DFT results

With ωB97M-V without VV10//ωB97X-D3(BJ), we obtain for gaseous AsCl2(hmds) (name: (bis(trimethylsilyl)amino)dichloroarsine) (remark: not checked against measurements) a static isotropic electronic polarizability α_iso of 27.7 Å³.

With ωB97M-V without VV10//ωB97X-D3(BJ), we obtain for gaseous MgH(NEt2) (name: (diethylamido)hydridomagnesium) (remark: not checked against measurements) a static isotropic electronic polarizability α_iso of 13.4 Å³.

Calculations on gaseous La(OAc)3 (name: tris(acetato)lanthanum) with ωB97M-V without VV10//ωB97X-D3(BJ) (remark: not checked against measurements) yield a static isotropic electronic polarizability α_iso of 18.8 Å³.

With ωB97M-V without VV10//ωB97X-D3(BJ), we obtain for gaseous SiMe3(hfac) (name: (hexafluoroacetylacetonato)trimethylsilane) (remark: not checked against measurements) a static isotropic electronic polarizability α_iso of 20.0 Å³.

With ωB97M-V without VV10//ωB97X-D3(BJ), we obtain for gaseous Y(NMe2)2(OH) (name: bis(dimethylamido)(hydroxo)yttrium) (remark: not checked against measurements) a static isotropic electronic polarizability α_iso of 17.4 Å³.

With ωB97M-V without VV10//ωB97X-D3(BJ), we obtain for gaseous Zr(GeH3)(NMe2)3 (name: tris(dimethylamido)(germyl)zirconium) (remark: not checked against measurements) a static isotropic electronic polarizability α_iso of 28.3 Å³.